Simulation summary

| Crystal | Method | Result |
|---|---|---|
| Au on Pd(100) at −2% strain, at 470 K and 100 ML/s | VASP (PBE) | step-down barrier E_down 0.488 eV; log₁₀ of the island number density in cm⁻² 12.68; bare seed fraction at 1 ML 4.44 %; proportion of atoms entering the seed by place exchange 0.0 % |
| Cu grown on Pd(100) at 310 K with a deposition rate of 0.05 ML/s | DFT-PBE | step-down barrier E_down 0.503 eV |
| Ag grown on Pd(100) at 285 K with a deposition rate of 0.5 ML/s | VASP (PBE) | step-down barrier E_down 0.469 eV; log₁₀ of the island number density in cm⁻² 12.85; bare seed fraction at 1 ML 20.8 %; proportion of atoms entering the seed by place exchange 0.0 % |
| Ag/Ag(100) (ε = −2%, T = 210 K, F = 0.1 ML/s) | DFT-PBE | step-down barrier E_down 0.512 eV |